{"compound": "WAlSe3S", "space_group": "Amm2", "method": "HSE06 hybrid DFT", "formation energy from the elements [eV per atom]": -0.4}
{"compound": "PtTi₃S₄Se₂Te₂", "space_group": "P1", "method": "HSE06+D3(BJ)", "formation energy from the elements [eV per atom]": -1.1}
{"compound": "BiGaS₂", "space_group": "P2/c", "method": "HSE06 hybrid DFT", "remark": "doubtful: it includes the strain energy of another functional's geometry", "formation energy from the elements [eV per atom]": -0.5}
{"compound": "AlLaSi", "space_group": "I4₁md", "method": "DFT (PBEsol)", "formation energy from the elements [eV per atom]": -0.7}
{"compound": "Al₂B", "space_group": "P6₃/mmc", "method": "r2SCAN meta-GGA", "remark": "doubtful: it includes the strain energy of another functional's geometry", "formation energy from the elements [eV per atom]": 0.2}
{"compound": "PbZn4Se3Te2", "space_group": "R3m", "method": "r²SCAN+rVV10", "formation energy from the elements [eV per atom]": -0.6}
{"compound": "GaRhTi", "space_group": "P6₃/mmc", "method": "OFR2", "formation energy from the elements [eV per atom]": -0.7}
{"compound": "AlLuBr₅Cl", "space_group": "P1", "method": "DFT-LDA", "remark": "doubtful: it includes the strain energy of another functional's geometry", "formation energy from the elements [eV per atom]": -1.8}
{"compound": "Rb₃ClBr₂", "space_group": "P-3m1", "method": "TM", "formation energy from the elements [eV per atom]": -2.0}
{"compound": "K₂SiP₂", "space_group": "Ibam", "method": "DFT (PBEsol)", "formation energy from the elements [eV per atom]": -0.5}
{"compound": "Sn₂Cu", "space_group": "Fm-3m", "method": "DFT (PBEsol)", "formation energy from the elements [eV per atom]": 0.0}
{"compound": "IrAgS₂", "space_group": "R3m", "method": "r²SCAN+D3(BJ)-ATM", "remark": "doubtful: it includes the strain energy of another functional's geometry", "formation energy from the elements [eV per atom]": -0.3}
{"compound": "Ru₂YbP₂", "space_group": "I4/mmm", "method": "r²SCAN+rVV10", "remark": "doubtful: it includes the strain energy of another functional's geometry", "formation energy from the elements [eV per atom]": -1.1}
{"compound": "Ti2TaCu", "space_group": "P4/mmm", "method": "optB88-vdW", "remark": "doubtful: it includes the strain energy of another functional's geometry", "formation energy from the elements [eV per atom]": 0.0}
{"compound": "CuAu2In", "space_group": "P4/mmm", "method": "DFT (PBEsol)", "formation energy from the elements [eV per atom]": -0.1}
{"compound": "Al₆P₂AsSb₃", "space_group": "P3m1", "method": "HSE06 hybrid DFT", "formation energy from the elements [eV per atom]": -0.4}
{"compound": "Ti8CN", "space_group": "Fm-3m", "method": "LAK", "formation energy from the elements [eV per atom]": -0.5}
{"compound": "AlAsSiS", "space_group": "P3m1", "method": "r²SCAN+D3(BJ)", "formation energy from the elements [eV per atom]": -0.6}
{"compound": "CdPbS₂", "space_group": "Amm2", "method": "r²SCAN+rVV10", "formation energy from the elements [eV per atom]": -0.6}
{"compound": "Ca4Au4As3P", "space_group": "Cm", "method": "DFT (PBEsol)", "formation energy from the elements [eV per atom]": -0.9}
{"compound": "CuNiY", "space_group": "P-6m2", "method": "MACE-MPA-0 (machine-learned potential)", "formation energy from the elements [eV per atom]": -0.3}
{"compound": "Hg₆S₅Se", "space_group": "P3m1", "method": "r2SCAN meta-GGA", "formation energy from the elements [eV per atom]": -0.2}
{"compound": "Sc3Os3Ge2Si", "space_group": "P-62m", "method": "DFT-LDA", "remark": "doubtful: it includes the strain energy of another functional's geometry", "formation energy from the elements [eV per atom]": -0.8}
{"compound": "Zn₃MgHg₂S₆", "space_group": "Cm", "method": "HSE06 hybrid DFT", "formation energy from the elements [eV per atom]": -0.8}